Simulation summary

## Pd2PtB (palladium platinum boride) [Pmmn]
DFT (r2SCAN) results
imaginary part of the interband dielectric function at 3 eV: 11
imaginary part of the interband dielectric function at 5 eV: 6.6

## ordered V2Sn0.5Si0.5C [P-6m2]
DFT (r2SCAN) results
electronic density of states at the Fermi level N(EF): 0.62 per eV per atom

## V3Mn intermetallic [Pm-3n]
DFT (r2SCAN) results
volume magnetization μ0M: 0.23 T
degree of spin polarisation at the Fermi energy: -32 %

## Cs3SrAg2S7C7N7 [I-42m]
r2SCAN shifted to the HSE06 gap results
RI (long-wavelength limit): 1.84
clamped-ion dielectric permittivity ε(∞): 3.38
RI at 589 nm: 1.89
static electronic birefringence: 0.132
refractive-index anisotropy at 589 nm: 0.149
Abbe number (νd): 24